Computed values

Crystal & Symmetry & Theory & Result \\
\hline
C8H16N2NiS2 & C2/c & r2SCAN+rVV10 & m$_h$* along b 8.9 m_e; hole effective mass at 2 degrees from the direction perpendicular to the ab plane 26 m_e; hole effective mass at 2° from the a axis 46 m_e \\
CaH$_3$SBr$_3$ & Cm & r2SCAN+rVV10 shifted to the HSE06 gap & index of refraction along b at a wavelength of 589 nm 1.85; principal refractive index at 589 nm (axis inclined 38° to c) 1.88; refractive index at 589 nm in a direction 38° from the a axis 1.88 \\
In$_2$Sn & I4/mmm & DFT-r2SCAN & elastic stiffness C11 64.6 GPa; elastic stiffness C12 25.2 GPa; elastic stiffness C13 39.9 GPa; elastic stiffness C33 45.3 GPa; elastic stiffness C44 3.3 GPa; elastic stiffness C66 1.5 GPa \\
PbTcO$_4$F & C2/m & r2SCAN+rVV10 & effective mass of electrons at an angle of 12° to [10$\bar{1}$] 1.2 m_e; effective mass of electrons at an angle of 5° to [101] 3.3 m_e; m$_e$*[010] 4.4 m_e \\